Computed values

Formula, Symmetry, Case, Functional, Workfunction [eV]
(101)-oriented orthorhombic AsCoRh surface, Pnma, -, DFT-PBEsol, 4.78
(10-14)-oriented hexagonal As2NiZr2 surface, P6_3/mmc, non-spin-polarized, DFT-r2SCAN, 4.00